First-principles data

According to MS0, V substituting for Pd in PdAl (space group P213) (3.12% V) has a spin polarisation near the Fermi level of 4.96 %, a net spin magnetization integrated over the cell of 3.096 Bohr magnetons and a maximum local spin moment of 2.355 Bohr magnetons.
At the GGA-PBEsol level, the (110) surface of B2 ScAg (space group Pm-3m) (14.4 Å film) shows an E<sub>vac</sub> − E<sub>F</sub> of 3.67 eV.
According to GGA-PBEsol, the point defect Mg<sub>Hg</sub><sup>0</sup> (site 2 of 2) in Cd1 Hg1 Mg1 Te3 (space group #115) (24 atoms per supercell, pure elements as reference) has a formation energy E<sub>f</sub> of -1.34 eV.
At the GGA-PBEsol level, a neutral Ga-on-Cu antisite in Au4CuGa2 (space group Pbam) (28-atom cell, from the pure elements) shows a formation energy E<sub>f</sub> of -0.13 eV.
According to HSE06 hybrid DFT, a (100) film of Rb2NaMnF6 (about 12 Å thick, with H for the outermost F) has an E<sub>vac</sub> − E<sub>F</sub> of 4.41 eV.
At the TASK level, Ga2 O7 Si2 (space group #12) shows a hole conductivity effective mass (directional harmonic mean) of 1.784 m_e.
At the r2SCAN+D3(BJ) level, ordered P<sub>2</sub>Se<sub>0.5</sub>S<sub>2.5</sub> (space group #1) shows a formation enthalpy of -0.22 eV/atom.
According to r2SCAN meta-GGA, the point defect O<sub>i</sub><sup>0</sup> in Cu1 Rh3 (space group #12) (32-atom simulation cell) has a largest displacement magnitude among host-lattice atoms of 0.131 Å.
According to GGA-PBEsol, the point defect Hg<sub>Zn</sub> (4-fold site) in K1 P3 Zn4 (space group #166) (1/16 substitution) has a substitutional energy of 0.75 eV.
According to OFR2, the point defect Va<sub>Ta</sub><sup>0</sup> in S8 Ta2 V1 W1 (space group #44) (24 atoms per supercell, pure elements as reference) (remark: doubtful: it includes the strain energy of another functional's geometry) has a formation energy E<sub>f</sub> of 5.44 eV.
At the MS1 level, the point defect Fe<sub>Co</sub> in Co1 Mo3 (space group #223) (1/8 substitution) shows an electronic DOS in a window of about ±0.4 eV centered on the Fermi energy of 0.846 states/eV per atom, a spin polarisation near the Fermi level of -15.48 %, a net spin magnetization integrated over the cell of 15.49 Bohr magnetons and a maximum local spin moment of 2.296 Bohr magnetons.
According to SevenNet-0 (machine-learned potential), the point defect Hf<sub>Zr</sub> in antiferroelectric PbZrO<sub>3</sub> (1/8 substitution) has a substitutional energy of -0.71 eV.
At the HISS level, the point defect Va<sub>Ba</sub><sup>0</sup> (next to 4 Ba and 4 Ca) in ordered Ba<sub>0.75</sub>Ca<sub>0.25</sub> (space group #225) (32-atom simulation cell) shows an electronic DOS in a window of about ±0.4 eV centered on the Fermi energy of 1.309 states/eV per atom.
Measurements on bulk Si (diamond, Fd-3m) find a band gap of 1.11 eV (298 K). According to HSE06 hybrid DFT, the (311) surface of diamond cubic Si (space group Fd-3m) (6.6 Å film, hydrogen-capped) has a calculated band-gap energy of 2.52 eV.
At the GGA-PBEsol level, the As3 Cu1 Ge2 (010) surface (space group #44) (t<sub>film</sub> = 17.7 Å) shows an E<sub>vac</sub> − E<sub>F</sub> of 4.67 eV.
At the HSE06 hybrid DFT level, the (100) surface of Ti4Fe (space group I4/m) (14.1 Å film) shows a calculated band-gap energy of 0.00 eV.